DFT results

Calculations on the reaction WF6 → WF5* + F* at a full inhibitor layer of acetic acid (bound by AcOH + OH* → C2H3O2* + H2O; 3.4 per nm²), less one molecule per cell, on amorphous SiO2 with 4.1 OH/nm² (1.45 nm² supercell, gas pressure 10 Pa) with transition-state theory on HSE06-D3(BJ)//r2SCAN+rVV10 (remark: not checked against measurements; one patch of a glass that a learned potential made; the slab has a lower form; with estimated vibrations) yield a log10 of the rate constant of the reaction from the adsorbed state in s⁻¹ (400 °C) of 0.3.